Relaxed structures from a DFT study of the aqueous cleavage of the Nb-O bond of NbO(OH)2-ONbO(OH)2 (a cluster model of Nb2O5) by HF; 3 further explicit waters

They can include metastable forms and fragments. Learned potentials proposed many of the starting structures.

The reactants' complex (1 F, 11 H, 2 Nb and 10 O atoms, singlet), relaxed in B3LYP-D4 in a continuum of water:
24
pbc="F F F"
O 2.121 3.639 0.565
Nb 1.852 1.93 0.711
O 3.449 0.976 0.239
O 1.341 1.498 2.534
O 0.464 1.455 -0.463
Nb -0.651 0.285 -1.593
O -1.524 1.409 -2.58
O -1.86 -1.336 -1.882
O 0.745 -0.247 -2.824
F -1.268 -3.502 -1.093
O -0.595 -0.401 2.266
O -1.991 0.544 0.208
O 0.339 -1.385 -0.13
H 4.278 1.399 -0.04
H 1.268 2.164 3.237
H -2.622 -1.26 -2.475
H 1.432 -0.866 -2.53
H -1.586 -2.586 -1.47
H 0.07 0.27 2.555
H -0.95 -0.819 3.065
H -2.848 0.093 0.14
H -1.576 0.228 1.061
H 0.021 -2.29 -0.307
H 0.09 -1.199 0.805

The products' complex (1 F, 11 H, 2 Nb and 10 O atoms, singlet), relaxed in B3LYP-D4 in a continuum of water:
24
pbc="F F F"
O 0.093 -2.23 0.448
Nb 1.306 -1.038 1.453
O 1.688 0.866 1.045
O 2.549 -1.868 2.327
O -0.002 -0.616 2.791
Nb -2.264 0.939 -0.073
O -4.03 0.294 -0.535
O -1.22 -0.372 -1.02
O -2.231 0.585 1.625
F -2.782 2.783 -0.461
O 1.158 -0.013 -2.372
O -0.336 2.058 -0.111
O 2.529 -1.202 -0.45
H 2.558 1.135 0.71
H -0.833 -0.175 2.491
H -0.83 -1.145 -0.527
H 0.26 -0.031 -1.962
H -4.375 0.347 -1.441
H 1.392 0.926 -2.426
H 0.44 -2.984 -0.056
H 0.473 1.628 0.313
H -0.365 2.979 0.193
H 2.069 -0.762 -1.23
H 2.752 -2.103 -0.732

An intermediate (1 F, 11 H, 2 Nb and 10 O atoms, singlet), relaxed in B3LYP-D4 in a continuum of water:
24
pbc="F F F"
O 0.081 3.508 -1.33
Nb -0.562 1.998 -0.768
O -1.209 0.952 -2.266
O -2.007 2.308 0.482
O 0.806 1.063 0.101
Nb 1.613 -0.365 1.217
O 1.225 0.199 2.81
O 3.44 0.264 1.042
O 1.956 -1.279 -1.007
F 2.15 -2.211 1.616
O -2.342 0.029 2.002
O -0.346 -1.36 0.945
O -0.643 -1.658 -1.721
H -1.185 1.265 -3.186
H -2.314 3.185 0.762
H 3.934 0.113 0.22
H 2.483 -2.092 -1.032
H -1.101 -2.341 -2.232
H -1.113 -0.849 1.344
H -2.287 0.903 1.551
H -0.584 -1.553 0.002
H -2.14 0.211 2.933
H -0.951 -0.783 -2.057
H 1.094 -1.508 -1.432

An intermediate (1 F, 11 H, 2 Nb and 10 O atoms, singlet), relaxed in B3LYP-D4 in a continuum of water:
24
pbc="F F F"
O 3.659 0.374 0.195
Nb 2.14 0.07 0.987
O 2.068 1.516 2.292
O 2.72 -1.401 2.161
O 0.882 0.904 -0.307
Nb -0.795 1.254 -1.071
O -1.895 0.569 0.437
O -2.835 1 -2.135
O -0.966 2.977 -0.912
F -0.296 1.048 -2.955
O -0.876 -1.223 -1.436
O 1.569 -1.701 -0.337
O 0.017 -0.484 2.024
H 2.767 2.187 2.314
H 2.093 -1.96 2.643
H -3.624 1.155 -1.59
H -0.167 -1.416 2.215
H 0.677 -1.629 -0.761
H -0.962 -1.524 -2.356
H -2.976 1.494 -2.96
H -2.468 1.191 0.91
H 1.618 -2.578 0.075
H -0.767 -0.15 1.514
H -1.584 -1.674 -0.947

An intermediate (1 F, 11 H, 2 Nb and 10 O atoms, singlet), relaxed in B3LYP-D4 in a continuum of water:
24
pbc="F F F"
O 0.911 1.197 3.102
Nb 1.131 0.581 1.491
O 0.356 -1.268 1.647
O 2.536 1.787 0.838
O -0.386 1.331 0.545
Nb -1.655 1.08 -0.85
O -0.442 0.236 -2.182
O -3.219 0.133 -2.229
O -1.794 2.665 -1.551
F -3.273 1.054 0.262
O -1.646 -1.217 -0.113
O 2.987 -0.656 2.009
O 1.679 -0.447 -0.655
H 0.063 -1.529 2.534
H 3.008 1.564 0.022
H -4.023 -0.225 -1.816
H 0.955 -0.254 -1.308
H 2.853 -1.415 2.601
H -0.912 -1.352 0.551
H -2.903 -0.548 -2.846
H -0.224 0.745 -2.978
H 3.758 -0.173 2.348
H 1.736 -1.414 -0.613
H -1.496 -1.873 -0.81

The products' complex (1 F, 11 H, 2 Nb and 10 O atoms, singlet), relaxed in B3LYP-D4 in a continuum of water:
24
pbc="F F F"
O -1.623 3.404 -0.575
Nb -0.91 2.118 0.695
O -1.341 3.14 2.291
O 0.21 1.541 -1.116
O -2.062 0.815 0.781
Nb 0.81 -2.488 -0.322
O 2.367 -3.216 -0.125
O 0.775 -1.253 1.535
O -1.331 -1.446 -0.61
F -0.238 -3.575 0.935
O 0.166 -3.354 -1.932
O 1.401 -0.739 -1.088
O 0.762 1.365 1.448
H -0.872 3.962 2.507
H 0.678 0.636 -1.121
H 0.784 -0.246 1.504
H -1.559 -1.22 -1.525
H -1.587 -0.659 -0.073
H 0.71 -4.015 -2.388
H 0.173 -1.52 2.246
H -1.058 4.005 -1.087
H -0.238 1.654 -1.969
H 2.356 -0.593 -1.161
H 1.629 1.685 1.152

The reactants' complex (1 F, 11 H, 2 Nb and 10 O atoms, singlet), relaxed in B3LYP-D4 in a continuum of water:
24
pbc="F F F"
O 0.81 1.978 1.079
Nb 1.286 0.314 1.326
O 2.967 0.255 2.293
O 0.169 -0.237 2.94
O 0.235 -0.813 0.246
Nb -0.73 -0.876 -1.495
O -2.439 -0.933 -0.05
O -2.14 -0.334 -2.742
O 0.887 -0.247 -2.46
F -2.098 -0.776 2.552
O 2.589 0.208 -0.474
O -0.949 1.539 -1.047
O -0.699 -2.569 -1.876
H 3.526 -0.534 2.375
H -1.071 -0.527 2.761
H -2.549 0.543 -2.691
H 1.281 -0.842 -3.117
H 0.318 0.193 3.797
H 3.266 0.89 -0.612
H 2.065 0.106 -1.323
H -0.791 2.12 -1.807
H -0.364 1.873 -0.329
H -2.306 -0.852 0.932
H -3.265 -0.478 -0.277
